First-principles data

* p(2×2)-O on Ir(111) at a quarter monolayer in fcc hollows, band of the C-H stretch of CH bonded to two C and Ru (5 modes per cell) at the reacting site after the step RuCp2 → Ru(C5H5)* + C5H5*, supercell cross-section 1.0 nm²: GGA-PBEsol (remark: such values missed their lab check in r2SCAN+rVV10; the product may have lower forms) intensity-weighted mean harmonic frequency 3159 cm⁻¹
* C-type yttrium sesquioxide, substitutional germanium impurity at the yttrium site paired with a substitutional zirconium impurity at the yttrium site, charge +1, spin 1/2, on the Y site with 6 O at a mean 2.28 Å and the Y site with 6 O at a mean 2.28 Å, about C1 symmetry, nucleus: Zr with 6 O at 2.00 to 2.21 Å, part of the defect, 3.87 Å from the atom with the most spin: r²SCAN on HSE06 geometries (remark: this charge is never the stable one; the isotropic part lacks core polarization; in a test radical the isotropic part was over 25% off the all-electron value) anisotropic component (A∥ − A_iso)/2 of the ⁹¹Zr hyperfine tensor 0.23 MHz
* SiF3CH3(ads) → SiF2CH3(ads) + F(ads) on clean Si-terminated ZrSi2(021), axes c < a < b: RPBE//rev-vdW-DF2 (remark: DFT didn't follow the whole path; the reactant is unbound in this method, so this means little) barrier height from the adsorbed reactant to the transition state 0.80 eV
* gaseous GeMe3(NSi2H6), name: (disilylamino)trimethylgermane: binary-encounter-Bethe (BEB) theory on G0W0 levels//ωB97X-D3(BJ) (remark: not checked against measurements) ⟨σ_ion v⟩ for Maxwellian electrons at kT_e = 2 eV 5.3e-16 m³/s, ⟨σ_ion v⟩ for Maxwellian electrons at kT_e = 3 eV 4.7e-15 m³/s, ⟨σ_ion v⟩ for Maxwellian electrons at kT_e = 5 eV 3.3e-14 m³/s, ⟨σ_ion v⟩ for Maxwellian electrons at kT_e = 10 eV 1.7e-13 m³/s
* single In adatom at a close-packed step of Cu(100): transition-state theory on r²SCAN+rVV10 (remark: this method missed its lab check on barriers; the prefactor is assumed, and may be tenfold off) rate constant k(25 °C) per path for descent of the step by the exchange mechanism 870 s⁻¹, rate constant k(100 °C) per path for descent of the step by the exchange mechanism 66000 s⁻¹, rate constant k(250 °C) per path for descent of the step by the exchange mechanism 9.4e+06 s⁻¹, rate constant k(400 °C) per path for descent of the step by the exchange mechanism 1.5e+08 s⁻¹
* gas-phase dissociation SbCl3(SMe2)⁺ (in loosely held pieces) → SbCl3 + Me2S⁺: ωB97M-V//ωB97X-D3(BJ) (remark: not checked against measurements) ΔE_diss(0 K) 0.62 eV
* Si0.5Ge0.5(100)-(2×1), with one Cl on each dimer atom, etch step (*Si)SiCl3 + *Ge-Cl → *Si-*Ge + SiCl4(g), where the two that stay were already bonded before the step (SiCl4 leaving, with a neighbour's Cl; once the site has reacted with 2 HCl), at the Si that starts bonded to Cl at 2.04, Cl at 2.04, Cl at 2.04 and Si at 2.38 Å, whose 2.38 Å bond breaks, 1.22 nm² cell: HSE06-D3(BJ)//r²SCAN+rVV10 (remark: not checked against measurements; includes the strain of a crowded layer; may include the relief of strain in an etched pit; one random arrangement of the alloy) reaction energy to the adsorbed products, before desorption 0.64 eV
* amorphous In2O3, In atom (bonded to 6 O; 3.94 Å from the defect) at an O vacancy (charge 0; the missing O was bonded to 3 In; nearest metals In at 1.8 Å, In at 2.0 Å, In at 2.6 Å, In at 3.5 Å and In at 3.8 Å): r²SCAN (remark: not checked against measurements; a learned potential made the glass; the structure isn't a minimum in HSE06; with the core hole its sign may differ) initial-state In 1s core-level shift (CLS) from the mean In binding energy in the defect-free film -0.49 eV, ΔE_B(In 1s, initial state) with respect to the same site in the defect-free cell 0.14 eV
* W_3 cluster on the clean InP(110) surface, lowest energy found, reactions with the surface allowed: r²SCAN+rVV10 (remark: may include a change of the surface itself; an atom lies within the surface; the lowest form lies wholly beneath the top layer; it reacts with the surface, and a lower structure may well be missing) shortest W-W bond length in the cluster 2.47 Å, cluster net charge from Bader analysis 2.49 e, sum of the Hirshfeld spin moments of the cluster atoms 1.2 Bohr magnetons, cluster–substrate binding energy excluding the relaxation of the detached cluster (positive = bound) 12.69 eV
* amorphous SiO2 with 4.1 OH groups/nm², C atom (in a molecule with no bond to the surface; bonded to 2 H and 2 C; one of 2 alike) of intact adsorbed BuPO3H2, surface coverage 0.69 nm⁻²: r²SCAN ΔSCF on r²SCAN+rVV10 geometries (remark: not checked against measurements; one small patch, and a learned potential made the glass; the surface is metastable, as it has a lower form) core-level C 1s binding-energy shift (relative to C bonded to 2 H and 2 C in gaseous BuPO3H2, a mean over 2 such atoms) -0.74 eV, initial-state part of the C 1s shift (relative to C bonded to 2 H and 2 C in gaseous BuPO3H2, a mean over 2 such atoms) -0.03 eV, final-state (screening) part of the C 1s shift (relative to C bonded to 2 H and 2 C in gaseous BuPO3H2, a mean over 2 such atoms) -0.71 eV
* tetragonal zirconium trialuminide (Al3Zr) (I4/mmm, tetragonal), freestanding [100]-oriented nanowire, 0.62 nm in diameter,, D0₂₃ structure, 7 atoms per repeat unit, composition Al5Zr2: RPBE on rescaled r²SCAN geometries (remark: not checked against measurements) formation energy per atom relative to the bulk compound at 0 K (chemical potential of excess atoms taken from zirconium metal) 1.263 eV per atom, surface energy per nominal area at 0 K (excess atoms referenced to Zr metal) 1.78 J m-2
* clean m-HfO2(001), surface Hf atom (bonded to 6 O; 0.8 Å below the adsorbate-free surface's top heavy atom) beside intact adsorbed RuCp2, surface coverage 0.95 nm⁻²: r²SCAN on r²SCAN+rVV10 geometries (remark: the surface is metastable, as it has a lower form; a bond of the surface opens) Bader charge on Hf in the ground state 2.64 e, QTAIM charge of Hf in the presence of the core hole, including the hole's charge 2.77 e
* gaseous AlFI2, name: fluorodiiodoaluminium: binary-encounter-Bethe (BEB) theory on G0W0 levels//ωB97X-D3(BJ) (remark: not checked against measurements) electron-impact total ionization cross section (TICS) at 12 eV 1.01 Å², electron-impact total ionization cross section (TICS) at 15 eV 3.48 Å², electron-impact total ionization cross section (TICS) at 20 eV 7.01 Å², electron-impact total ionization cross section (TICS) at 30 eV 11.3 Å², electron-impact total ionization cross section (TICS) at 50 eV 13.8 Å², electron-impact total ionization cross section (TICS) at 70 eV 13.8 Å²
* orthorhombic diantimony trisulfide, substitutional bismuth impurity at the sulfur site, Wyckoff 4c, CN = 3 (Sb), d_avg = 2.75 Å: HSE (remark: not checked against measurements) minimum stable charge state -1 e
* W/Ti(0001) (single adatom, 1.5% biaxial tensile strain): transition-state theory on RPBE (remark: not checked against measurements; functionals disagree on its spin; the prefactor is assumed, and may be tenfold off) rate constant k_hop(25 °C) per path, easiest direction 1.4e+10 s⁻¹, rate constant k_hop(100 °C) per path, easiest direction 6.1e+10 s⁻¹, rate constant k_hop(250 °C) per path, easiest direction 3.4e+11 s⁻¹
* a-InGaZnO4 (low density, 4.75 g/cc), H atom (of a hydroxyl; nearest O at 0.967 and 2.42 Å; its O has Ga at 1.88 Å (which has 4 O), In at 2.14 Å (4 O)) at two interstitial H from a split H2 (charge 0; as one H on metal and a hydroxyl; the metals nearest to either H are Zn at 1.9 Å, In at 1.9 Å, Ga at 2.4 Å, In at 2.5 Å and Zn at 3.2 Å): HSE06 on r²SCAN geometries (remark: such values missed their lab check, which had only other elements; a learned potential made the glass) NQCC C_Q for ²H 0.298 MHz, EFG asymmetry parameter η 0.10
* a Mo vacancy near the interface of amorphous SiO2 on monolayer MoS2, 3.1 Å into the monolayer MoS2 from interface 2, at a site bonded to 6 S, Fermi level at the VBM of monolayer MoS2, against bcc Mo: r²SCAN+rVV10 (remark: one site in one model; not checked against measurements) ΔE_f, charge state -2 9.46 eV
* amorphous Ga-Zn oxide (Ga:Zn = 1:1), O atom (bonded to 1 Ga and 2 Zn; 3.78 Å from the defect) at an O vacancy (charge 0; the missing O was bonded to 2 Ga and 1 Zn; nearest metals Zn at 1.5 Å, Ga at 1.6 Å, Ga at 2.5 Å, Zn at 3.0 Å and Ga at 3.3 Å): r²SCAN (remark: such values missed their lab check; a learned potential made the glass) ¹⁷O quadrupolar coupling constant C_Q 4.87 MHz, EFG asymmetry parameter η 0.32
* F transport along the (11-24)/[1-100] symmetric tilt grain boundary in hexagonal close-packed Ru: GGA-PBEsol (remark: the same calculation in r2SCAN missed its lab check) diffusion activation energy along [1-100], including any defect formation 1.44 eV, diffusion activation energy along [22-4-3], including any defect formation 1.34 eV, activation energy difference relative to bulk diffusion, along the easiest direction -0.58 eV, activation energy of the triple product sδD_gb minus that of bulk diffusion (easiest direction) -2.55 eV
* amorphous In-Zn mixed oxide with a molar In-to-Zn ratio of 1:1, Zn atom (bonded to 5 O; 3.90 Å from the defect) at interstitial H (charge -1; as H on metal; nearest metals In at 1.8 Å, In at 1.9 Å, Zn at 2.9 Å, Zn at 3.0 Å and Zn at 3.2 Å): r²SCAN (remark: not checked against measurements; a learned potential made the glass; usually not the lowest form at this charge; without the cell's charged background, about 0.2 eV higher per unit of positive charge; with the core hole its sign may differ) initial-state Zn 1s core-level shift (CLS) from the mean Zn binding energy in the defect-free film -0.43 eV, ΔE_B(Zn 1s, initial state) with respect to the same site in the defect-free cell -0.01 eV
* wurtzite polymorph of Zn0.67Mg0.33O with S substituting for 8.33 of every 100 anions, zero stress, single Zn32Mg16O44S4 SQS, homogeneous polarization switching via the nonpolar h-BN-like phase: HSE06 on r²SCAN+rVV10 geometries calculated band-gap energy (at the transition state) 3.0 eV
* gas-phase ligand-exchange intermediate (reactants ScCl3 + Ga(CH3)3, products Sc(CH3)Cl2 + Ga(CH3)2Cl), in the singlet state, with the new bonds and those yet to be cleaved: ωB97X-D3(BJ) S_rel (298 K, 1 bar, separated reactants as zero) -173.2 J/(mol K), Hirshfeld fragment charge (first reactant) -0.13 e
* amorphous In-Zn oxide (In:Zn = 1:2), Zn atom (neighbours O at 1.94, 1.97 and 1.98 Å; H at 1.66 Å; nearest metal Zn at 2.86 Å; 1.66 Å from the defect) at an O vacancy holding one H (charge -1; as H on metal; the missing O was bonded to 2 In and 2 Zn; nearest metals Zn at 1.9 Å, In at 2.1 Å, Zn at 2.4 Å, In at 2.5 Å and Zn at 2.9 Å): r²SCAN (remark: not checked against measurements; a learned potential made the glass; it may ionize in a larger cell; metals trap two of the electrons, and in HSE06 such forms are almost never as stable as charge +1; includes a lasting rearrangement of the glass; without the cell's charged background, about 0.2 eV higher per unit of positive charge; with the core hole its sign may differ) initial-state Zn 1s core-level shift (CLS) from the mean Zn binding energy in the defect-free film 0.64 eV, ΔE_B(Zn 1s, initial state) with respect to the same site in the defect-free cell 0.63 eV
* an O vacancy near the interface of Al2O3 on Al0.25Ga0.75N(0001), 4.8 Å into the amorphous Al2O3 from interface 1, the Ga face, (0001), of Al0.25Ga0.75N against Al2O3, total charge +2, reaction: H in the O vacancy + H on a nearby anion → the vacancy + H2: HSE06 + transition-state theory with a kT/h prefactor (remark: one path at one site in one model; not checked against measurements) log10 of the ZPE-corrected forward rate constant in s⁻¹ at 125 °C -0.8, log10 of the ZPE-corrected forward rate constant in s⁻¹ at 400 °C 5.1, log10 of the backward rate constant in s⁻¹, including ZPE correction, at 125 °C 9.3, log10 of the backward rate constant in s⁻¹, including ZPE correction, at 400 °C 11.0